DFT results

Task: estimate the PBE result for 27R-carborundum.
Answer: lattice constant a 3.094 Å, lattice constant c 68.36 Å, density 3.172 g/cm³, mean distance to the nearest neighbour 1.895 Å and shortest distance from Si to another atom 1.893 Å
Experimentally, it has a = 3.08, c = 68 Å (27R) and a density of 3.21 g/cm³ (27R).

Q: What does LDA give for ordered GeSe0.4Te0.6 (R-3m, No. 166) (at 1 GPa)?
A: The computed smallest direct gap is 0.226 eV.

Task: estimate the r²SCAN result for VW3MoC4N (Cm, No. 8) (+1.5% uniaxial deformation along [100]).
Answer: volume 10.2 Å³/atom

Task: estimate the r²SCAN result for Si3P4 (Fd-3m, No. 227).
Answer: volume 17.1 Å³/atom